[DFT-r2SCAN] spinel MnO4Ti2: lattice constant a = 8.567 Å, density = 4.535 g/cm³, mean distance to the nearest neighbour = 2.023 Å; vs measured: a = 8.6 Å (spinel, powder), density = 4.37 g/cm³ (spinel, pycnometry)
[PBE0@PBE] WMo2S4TeSe, sheet, +3% biaxial strain in its plane (remark: doubtful): ionization energy = 5.75 eV